a-SiO$_2$ surface at a coverage of 4.1 OH/nm², band of the Si-O stretch of O bonded to Hf and Si (mixed with the symmetric Hf-O stretch of O bonded to Hf and Si; motion of the slab's own bonds; the highest in wavenumber of 3 such; one mode per cell) at the reacting site after the step O-H* + (O)2HfCl2* → (O)3HfCl* + HCl (earlier: HfCl4 binds at O-H and loses Cl as HCl, then the grafted group loses Cl as HCl to another O-H), 1.5 nm² cell | rev-vdW-DF2 (remark: not checked against measurements; one small patch, and a learned potential made the glass; the product may have lower forms) | infrared intensity per cell for polarization perpendicular to the surface 370 km/mol
(OH + H)/Si(100)-(2×1) with one pair on every dimer and all pairs oriented alike along the row, band of the antisymmetric C-H stretch of CH3 bonded to N (the higher in wavenumber of 2 such; 2 modes per cell) at the reacting site after the step O-H* + Hf(NEtMe)4 → O-Hf(NEtMe)3* + HNEtMe, 1.2 nm² cell | PBEsol (remark: not checked against measurements; the product may have lower forms; rough, from few k-points) | I$_{IR}$ per cell (in-plane, x + y) 52 km/mol